Computed values

## PtGeS (P213)
r2SCAN results
ε(0): 22

## TlAgTe (Pnma, orthorhombic)
r²SCAN+rVV10 results
ε(0): 38

## P2Te4O13 (P21/c, monoclinic)
r²SCAN+D4 results
ε(0): 17

## BaSrTi2O6 (Cm, monoclinic)
r2SCAN results
ε(0): 73
observed: Ba0.5Sr0.5TiO3 (alloy, Pm-3m): static permittivity 1164 (ceramic, 298 K)

## (H3O)UVO6 (P21/c, monoclinic)
r²SCAN+rVV10 results
ε(0): 13

## ZrCoBi (F-43m)
r2SCAN results
ε(0): 28

## orthorhombic Ca2Ge
r2SCAN results
ε(0): 25

## KNaTl2Se4 (I422)
r²SCAN+rVV10 results
ε(0): 21

## K2PdBr4 (P4/mmm, tetragonal)
r²SCAN+rVV10 results
ε(0): 5

## Sn2TeI2 (R-3m, rhombohedral)
r²SCAN+rVV10 results
ε(0): 92

## defect chalcopyrite HgAl2Te4
r²SCAN+rVV10 results
ε(0): 12

## LiSr2AgSb2 (Pmmn)
r2SCAN results
ε(0): 20

## TiO2 (Pmmn, orthorhombic)
r²SCAN+rVV10 results
ε(0): 30
observed: TiO2 (rutile, P42/mnm): static permittivity 104 (ceramic, at microwave frequency)

## Y2ZrO5 (P21/c, monoclinic)
r2SCAN results
ε(0): 29

## Li3NbO4 (P-43m, cubic)
r2SCAN results
ε(0): 6
observed: Li3NbO4 (I-43m): static permittivity 15.8 (ceramic, at microwave frequency, sintered at 930 C for 2 h)

## Be2TiO4 (P21212, orthorhombic)
r2SCAN results
ε(0): 26